First-principles data

compound; system; functional; remark; ¹¹⁵In quadrupole coupling C_Q (eQV_zz/h) [MHz]
underdense amorphous InGaZnO4 of density 4.75 g/cm³; "In atom (bonded to 5 O; to 6 O without the defect; 2.33 Å from the defect) at an O vacancy holding two H (charge +2; as one H on metal and a hydroxyl; the missing O was bonded to 2 In and 1 Ga; nearest metals Ga at 1.7 Å, In at 2.0 Å, In at 2.3 Å, In at 3.6 Å and Zn at 4.6 Å)"; HSE06 on r²SCAN geometries; "such values missed their lab check, which had only other elements; a learned potential made the glass"; 283